DFT results

Ca2PtIrO6 (#12) (gap: own, wavelength: 248, period: 100, width: 30, height: 150) was studied in Meep, on r2SCAN with the gap of VASP's r2SCAN, where its wire grid polarizer contrast ratio at 248 nm equals 27.9 dB and its wire-grid transmittance T at λ = 248 nm equals 47 %.
MgVO3 (#63) was studied in Meep, on r2SCAN with the gap of HSE06, where its wire grid polarizer contrast ratio at 248 nm equals 2.6 dB and its wire-grid transmittance T at λ = 248 nm equals 84 %.